DFT results

1. Al$_4$CuNi$_3$ [P4/mmm, tetragonal]: r2SCAN meta-GGA absorption cross section per particle volume (C$_{abs}$/V) for a small sphere immersed in water, 400 to 700 nm 18 μm²/μm³, absorption cross section per particle volume (C$_{abs}$/V) for a small sphere immersed in water, 700 to 1350 nm 9.1 μm²/μm³